First-principles data

Compound, Space group, Theory, Volume-specific absorption cross-section σ_abs/V of a small sphere in H₂O (400–700 nm) [μm²/μm³], Volume-specific absorption cross-section σ_abs/V of a small sphere in H₂O (700–1350 nm) [μm²/μm³]
HfMnPt2, P4/mmm, r²SCAN, 16, 7.1